Crystal, System, Method, Remark, Relative energy E_rel (reference: P3m1 structure) [meV atom⁻¹]
wurtzite SiC, initial structure: wurtzite, revTPSS, doubtful: it includes the strain energy of another functional's geometry, 3.20